bare GaSb(110) surface, reaction PH2C(CH3)3(g) → PHC(CH3)3* + H* (dissociative adsorption; PHC(CH3)3 goes to the Ga atom and H to the Sb atom) at two bonded surface atoms (bare Ga and bare Sb), 1.58 nm² cell by r2SCAN+rVV10 -> P-Ga internuclear distance across the new bond in the optimized product structure 2.34 angstrom, H-Sb internuclear distance across the new bond in the optimized product structure 1.70 angstrom